{"compound": "Cu2NiSr", "space_group": "#160", "system": "neutral carbon interstitial, 32-atom simulation cell, with respect to the elemental phases", "method": "BEEF-vdW", "remark": "doubtful: it includes the strain energy of another functional's geometry", "formation enthalpy [eV]": 1.90}
{"compound": "ordered Mg0.2Zn0.8", "space_group": "#12", "system": "neutral magnesium monovacancy, in the zinc-rich limit, using a cell of 30 atoms", "method": "N12", "remark": "doubtful: it includes the strain energy of another functional's geometry", "formation enthalpy [eV]": 0.90}
{"compound": "Y2Ru3RhSi4", "space_group": "P-4m2", "system": "neutral Rh-on-Ru antisite (site 3 of 3), 30-atom cell, from the pure elements", "method": "DFT (PBEsol)", "formation enthalpy [eV]": -0.54}
{"compound": "Cu2Si", "space_group": "P-62m", "system": "neutral H interstitial, 27-atom cell, Cu-rich", "method": "DFT (LDA)", "remark": "doubtful: it includes the strain energy of another functional's geometry", "formation enthalpy [eV]": 1.08}
{"compound": "N2SSbTi4", "space_group": "#187", "system": "neutral carbon interstitial, 32-atom simulation cell, with respect to the elemental phases", "method": "vdW-DF3-opt1", "remark": "doubtful: it includes the strain energy of another functional's geometry", "formation enthalpy [eV]": 3.37}
{"compound": "VAl2Cl8", "space_group": "C2/c", "system": "neutral Al vacancy, 44-atom cell, from the pure elements", "method": "rVV10", "formation enthalpy [eV]": 3.26}
{"compound": "ordered Cd0.25Hg0.5Zn0.25Te", "space_group": "#160", "system": "neutral mercury-on-zinc antisite, 32-atom simulation cell, with respect to the elemental phases", "method": "DFT (LDA)", "remark": "doubtful: it includes the strain energy of another functional's geometry", "formation enthalpy [eV]": -0.03}
{"compound": "Ba2BiFeO6", "space_group": "#139", "system": "neutral oxygen monovacancy, 30-atom simulation cell, with respect to the elemental phases", "method": "DFT (r2SCAN)", "remark": "not the ground state", "formation enthalpy [eV]": 1.11}
{"compound": "Co7Ni5", "space_group": "#25", "system": "neutral nickel monovacancy (next to 5 Co and 7 Ni), in the nickel-rich limit, using a cell of 36 atoms", "method": "DFT (PBEsol)", "formation enthalpy [eV]": 1.92}
{"compound": "ZrPd4Zn5", "space_group": "P4/mmm", "system": "neutral Pd vacancy (next to 5 Pd, 8 Zn and 1 Zr), 40-atom cell, from the pure elements", "method": "TM", "remark": "doubtful: it includes the strain energy of another functional's geometry", "formation enthalpy [eV]": 1.91}
{"compound": "Ti2PdN", "space_group": "P63/mmc", "system": "neutral N vacancy, 32-atom cell, from the pure elements", "method": "SevenNet-l3i5 (machine-learned potential)", "formation enthalpy [eV]": 4.03}
{"compound": "BaCo2O8P2", "space_group": "#147", "system": "neutral phosphorus monovacancy, 39-atom simulation cell, with respect to the elemental phases", "method": "DFT (r2SCAN)", "formation enthalpy [eV]": 10.42}